Calculated properties

We ran LC-ωPBE-D3(BJ)/SMD//B3LYP-D4 with no outer waters on the aqueous conversion of [Hf(C6H5O7)(H2O)5]⁺ (square antiprismatic, singlet, ligand bound by 1 alcohol O and 2 carboxyl O, protonated at carboxyl O) to [Hf(C6H5O7)(H2O)4]⁺ (capped trigonal prismatic, singlet, ligand bound by 1 alcohol O and 2 carboxyl O, protonated at carboxyl O) (balanced by liquid water; ligand, in any protonation state: citrate) (remark: not checked against measurements) and found that its ΔG° at 25 °C is -0.9 kJ/mol. When the aqueous conversion of [Ru(C3H2O4)2(OH)(H2O)]²⁻ (octahedral, doublet, ligand bound by 4 carboxyl O) to [Ru(C3H2O4)2(OH)(H2O)2]²⁻ (octahedral, doublet, ligand bound by 3 carboxyl O) (balanced by liquid water; ligand, in any protonation state: malonate) is calculated with PBE0-D3(BJ)/SMD//B3LYP-D4 with no outer waters (remark: not checked against measurements), the ΔG° at 25 °C is 23.9 kJ/mol.